Computed values

crystal; space group; system; theory; remark; result
θ-Al2O3; C2/m, monoclinic; F replacing O complexed with an interstitial H atom (F_O–H_i), charge 0, at a 3-fold site of O, C1 symmetry, local vibrational mode: the highest of 3, mainly a stretch of Al-H; DFT-r2SCAN; -; fractional contribution of the defect's hydrogen atom to the kinetic energy of the mode 0.98
reaction Ru(cymene)(chd)* + O* → Ru(chd)* + cyclo[C(CH(CH3)2)CH(O)CHC(CH3)CHCH]* on Ru(0001); -; chd: 1,3-cyclohexadiene, cymene: p-cymene; harmonic transition-state theory on r2SCAN+rVV10//rev-vdW-DF2; "the same calculation in rev-vdW-DF2 missed its lab check on barriers; only an estimate, as no saddle converged"; "base-10 logarithm of the per-site forward rate constant in s⁻¹ at 200 °C and unit coverages -5.2; base-10 logarithm of the per-site forward rate constant in s⁻¹ at 300 °C and unit coverages -2.1; base-10 logarithm of the per-site forward rate constant in s⁻¹ at 400 °C and unit coverages 0.0; log10 of the site-normalized backward rate constant in s⁻¹ at unit coverages, 300 °C -12.5"
(101) surface of α-cristobalite (SiO2) with 4.9 F nm⁻²; -; recoil ejection of F from the surface, outermost F atom with 1 F-Si bond to the surface, recoil along the outward surface normal, 1.63 nm² cell, 0 K; PBEsol on r2SCAN geometries; not checked against measurements; energy to remove a neutral F atom to infinity without relaxation 7.38 eV
InGaZnO4 with an amorphous structure; -; O atom (bonded to 2 In, 1 Ga and 1 Zn at 2.00 to 2.29 Å), non-defective cell, melt-quench realization 2; HSE06 on r2SCAN geometries; "such values missed their lab check; a learned potential made the glass"; C_Q(¹⁷O) 2.34 MHz
cubic Mo; Im-3m, cubic; (12 5 5) surface plane, stepped surface with (211) terraces, unreconstructed; LDA on rescaled PBEsol geometries; not checked against measurements; surface formation energy 3.5 J m⁻²
monoclinic HfO2; P21/c, monoclinic; Fe replacing Hf (Fe_Hf), charge 0, spin 2, about C1 symmetry, nucleus: O with 1 Fe at 1.89 Å and 2 Hf at 2.08 to 2.09 Å, 1.89 Å from the atom with the most spin; r2SCAN on HSE06 geometries; "the ground state is unsure; in a test radical the isotropic part was over 25% off the all-electron value"; "¹⁷O isotropic hyperfine coupling constant -5.65 MHz; anisotropic ¹⁷O hyperfine coupling constant b (A∥ = a + 2b) 2.66 MHz"
reaction Rh(C2H4)2(Cp)* → Rh(cyclo[CCHCHCHCH])(C2H4)2* + H* on Rh(111) precovered with 3.8 NH per nm²; -; slab cell with a surface area of 1.57 nm²; rev-vdW-DF2; "this method missed its lab check on clean surfaces' barriers; any barrier to entering the layer is left out"; transition-state level on the energy profile, with the gas-phase reactant as zero -0.32 eV
La5Pb3P; P63/mcm; r2SCAN structure; HSE06 + Boltzmann transport with a constant mean free path; "the same calculation in r2SCAN missed its lab check; its Fermi surface is small, so slight doping could change this greatly; this method found a gap on its coarse mesh, which may be false; the mean Hall coefficient's sign depends on the scattering that is assumed"; "ordinary Hall coefficient R0 at 295 K in a weak field parallel to a (negative for electron-like carriers) 78.7 ×10⁻¹⁰ m³/C; low-field ordinary Hall coefficient RH at 295 K for B ∥ c -310 ×10⁻¹⁰ m³/C; ordinary RH at 295 K (low-field limit, directional average, negative if electron-like) -50.9 ×10⁻¹⁰ m³/C"
β-ZrF4 (100) surface; -; reaction Zr* + 4 F* + 4 HCl(g) → Zr vacancy + ZrCl4(g) + 4 HF(g) at a top Zr atom (originally bonded to 6 F), 1.54 nm² slab cell; rev-vdW-DF2//r2SCAN+rVV10; r2SCAN+rVV10 missed its lab check on which materials etch; overall reaction energy per atom removed 3.45 eV
Si(CH3)3–OH + H3PO4 (aqueous Si–O cleavage, low-k organosilicate cluster model); -; 3 additional explicit water molecules, 1 M etchant, direct pathway without adduct formation; r2SCAN-D4/SMD//B3LYP-D4; "this method missed its lab check; the change with temperature is unreliable; a structure keeps a stray imaginary mode"; "common logarithm of the transition-state theory (TST) rate per bond per second in 1 molar etchant at 80 °C -2.3; common logarithm of the transition-state theory (TST) rate per bond per second in 1 molar etchant at 160 °C -1.0"
clean (111) facet of Cu; -; reaction H2 → H* + H*, in-plane cell area 0.88 nm², pressure of the gas 10 Pa; transition-state theory on r2SCAN+rVV10; this method missed its lab check on barriers; "Arrhenius Ea of the reaction from the adsorbed state at 250 °C 0.28 eV; log10 of the first-order pre-exponential factor for reaction of the adsorbed species in s⁻¹ at 250 °C 9.6; log10[k(250 °C)/s⁻¹] for the adsorbed precursor state reacting 7.0; base-10 logarithm of the reverse rate coefficient in s⁻¹ at 250 °C 4.0; log10 of the probability of reaction per gas-surface collision at 250 °C -4.9"
asymmetric 27.8° grain boundary (2 -8 7)/(-10 4 1) (Σ13) in fluorite CoSi2; -; -; PBEsol + Landauer transport; "the same calculation in r2SCAN missed its lab check on pure metals' clean boundaries; a lower structure may exist; a form of nearly equal energy has another resistance"; "resistance-area product 1.93 fΩ m²; average electron reflection coefficient 61.0 %; areal Landauer conductance 0.3162 ×10¹⁵ S/m²"
CH3CH2CH2* on Si-terminated HfSi(210) (cell axes b < c < a); -; -; RPBE//rev-vdW-DF2; the same calculation in rev-vdW-DF2 missed its lab check; E_f (vs. CH4(g), H2(g)) 2.69 eV
gaseous TeF6; -; name: tellurium hexafluoride; PBE0-D3(BJ)//ωB97X-D3(BJ); not checked against measurements; "vertical ionisation energy (VIE) 15.15 eV; adiabatic ionisation potential (AIP) 14.43 eV; VEA 1.78 eV; VDE of the anion 4.28 eV"
monoclinic HfO2 of space group P21/c doped with Al (12.5% of cation sites) and Ge (6.25% of cation sites), compensated by vacancies on 3.12% of O sites; -; cell and ions relaxed to zero stress, single Hf26Al4Ge2O62 SQS cell; r2SCAN+rVV10; not checked against measurements; average high-frequency dielectric constant ε∞ 4.34
bare W(110); -; reaction W(CO)6 → W(CO)5* + CO* (dissociative adsorption), 1.13 nm² cell; transition-state theory on rev-vdW-DF2//r2SCAN+rVV10; "r2SCAN+rVV10 missed its lab check on barriers; a barrierless path may exist; a higher saddle may lie on the way; a lower path may exist; the saddle covers only a later part of the step"; "log10 of the rate coefficient in s⁻¹ for crossing the barrier from the path's starting point at 100 °C 9.7; log10 of the rate coefficient in s⁻¹ for crossing the barrier from the path's starting point at 200 °C 10.3; log10 of the rate coefficient in s⁻¹ for crossing the barrier from the path's starting point at 300 °C 10.8; log10 of the rate coefficient in s⁻¹ for crossing the barrier from the path's starting point at 400 °C 11.1"
Hf-doped rutile TiO2 (1 Hf replacing Ti in 8 formula units); -; stress-free, space group C2/m, the ideal rutile cell's axes a ≤ b; DFT (LDA); the same calculation in PBEsol on the r2SCAN+rVV10 structure missed its lab check; "optical dielectric constant ε_opt (E ∥ a) 6.90; bb component of the electronic dielectric tensor 6.90; cc component of the high-frequency dielectric tensor ε∞ 8.19"
trigonal Al3Ni2; P-3m1, trigonal; random distribution of aluminum vacancies, defect-to-lattice-site ratio 6.0:100, corresponding to 10% of the aluminum positions; r2SCAN on PBEsol geometries; -; "approximate Al share of the projected DOS at the Fermi level 15 %; approximate Ni share of the projected DOS at the Fermi level 85 %"
hydroxylated hexagonal La2O3(0001), with 10.0 OH per nm²; -; "surface O atom (bonded to H and 3 La; 0.3 Å below the surface's top heavy atom; one of 10 alike)"; PBEsol ΔSCF on r2SCAN+rVV10 geometries; "its lab check passed, but had no case like this; one of several forms of this termination; the surface is metastable, as it has a lower form; a little less sure, as it converged slowly"; O 1s ionization potential (IP, relative to vacuum, aligned to one experimental line) 534.68 eV
amorphous In2O3; -; "13 O atoms (those within 4 Å of the defect) at an O vacancy holding one H (charge +1; as H on metal; the missing O was bonded to 3 In; nearest metals In at 1.9 Å, In at 2.0 Å, In at 2.9 Å, In at 3.6 Å and In at 3.7 Å)"; DFT-r2SCAN; "not checked against measurements; a learned potential made the glass; without the cell's charged background, about 0.2 eV higher per unit of positive charge"; mean O 1s binding energy shift in the initial-state approximation, relative to the same atoms without the defect 0.06 eV
gaseous diethylzinc (ZnEt2); -; Zn atom (bonded to 2 C), isolated gas-phase molecule; PBEsol ΔSCF on r2SCAN+rVV10 geometries; its lab check passed, but lacked some of these elements; core-level Zn 2p3/2 binding-energy shift (relative to Zn bonded to 2 C in gaseous ZnMe2) -0.29 eV
rhombohedral O6Pb2TiZr; R3m, rhombohedral; P replacing Ti (P_Ti); DFT-HSE06; "the host's gap is unsure; this method missed its lab check"; "(+/-) defect level above the top of the valence band 2.73 eV; (+/-) defect level below the bottom of the conduction band 1.20 eV"
gas-phase reaction CH3CCC(CH3)O → CH3CCCO + CH3; -; -; optB88-vdW//PBE0-D3(BJ); -; 298 K enthalpy of reaction 314.4 kJ/mol
β-Ga2O3; C2/m; N on O's site, on the O site with 3 Ga neighbours at a mean 1.87 Å, net spin 1 μB at charge 0 and 0 μB at charge -1, in a metastable form at charge -1; DFT-HSE06; such values missed their lab check; "E(q = 0, Req of q = -1) − E(q = 0, Req of q = 0) 1.09 eV; Huang–Rhys factor S for relaxation in charge state 0 from the geometry of charge state -1 23; effective mode energy in charge state 0, one-dimensional 0/-1 configuration coordinate 41 meV; E(q = -1, Req of q = 0) − E(q = -1, Req of q = -1) 1.12 eV; Huang–Rhys factor S for relaxation in charge state -1 from the geometry of charge state 0 23; effective mode energy in charge state -1, one-dimensional 0/-1 configuration coordinate 43 meV"
diffusion of the Ge interstitial or interstitialcy along the Σ5 (210)[001] symmetric tilt grain boundary in diamond-cubic Si; -; in the 0 charge state; DFT-r2SCAN; not checked against measurements; "diffusion barrier along [001] 0.78 eV; diffusion barrier along [1-20] 1.04 eV; migration barrier along the easiest direction, referenced to bulk 0.32 eV; migration barrier in the easiest direction minus the bulk's, plus the segregation energy -1.16 eV"
monoclinic (P21/c) ZrO2 with In on 12.5% of the cation sites and Nb on 12.5% of the cation sites; -; stress-free, one quasi-random Zr24In4Nb4O64 cell; DFT-r2SCAN; not checked against measurements; relative energy (polar Pca2_1 phase = 0) -37.3 meV per formula unit
orthorhombic NiSi; Pnma, orthorhombic; Au diffusion via vacancies, substitutional on the Si site, paired with a Si vacancy, b < a < c setting; RPBE on r2SCAN geometries; not checked against measurements; solute–vacancy binding enthalpy at 0 K (positive when the pair is bound) -0.12 eV
gaseous Fe(PF3)2⁻; -; quartet, anion of: bis(trifluorophosphine)iron; ωB97X-D3(BJ); -; zero-point vibrational energy 0.535 eV
C2H6 on the bare platinum (111) surface; -; adsorbed as the whole molecule, 0.94 per square nanometre; r2SCAN+rVV10; -; "net atoms-in-molecules (Bader) charge on the adsorbate 0.02 e; adsorption-induced work function change -0.32 eV"
amorphous Si3N4 with 4.3 NH2 and 4.3 NH per 100 Å² of surface; -; "reaction N-H* + MoCl5 → N-MoCl4* + HCl at a full inhibitor layer of hexafluoroacetylacetone (enol) (bound by Hhfac + NH2* → C5HO2F6* + NH3; 1.7 per nm²), less one molecule per cell,, in-plane cell area 1.16 nm², pressure of the gas 10 Pa"; transition-state theory on optB88-vdW//r2SCAN+rVV10; "not checked against measurements; its edge-sharing tetrahedra may be unusually reactive; one patch of a glass that a learned potential made; the slab has a lower form; with estimated vibrations"; "log10 of the net turnover frequency in s⁻¹ at 250 °C, neglecting competing reactions 1.5; log10 of the net turnover frequency in s⁻¹ at 400 °C, neglecting competing reactions 1.0; log10 of the net turnover frequency in s⁻¹ at 550 °C, neglecting competing reactions 0.7"
cubic O3Y2; Ia-3, cubic; O self-interstitial complexed with the O self-interstitial (O_i–O_i), charge -2, atom: O with 4 Y at 2.16 to 2.23 Å and 6 O at 2.61 to 2.70 Å, part of the defect; HSE06 ΔSCF on r2SCAN geometries; such values missed their lab check; O 1s XPS chemical shift relative to the defect-free host -1.36 eV
gas-phase reaction MoO2Br2 + Si(OH)(OSiH3)3 → MoO(OSi(OSiH3)3)(OH)Br2; -; "second reactant: a molecular model of a lone silanol; surface modeled: silica"; r2SCAN-D4//ωB97X-D3(BJ); not checked against measurements; H(products) − H(reactants) at 298 K -32.4 kJ/mol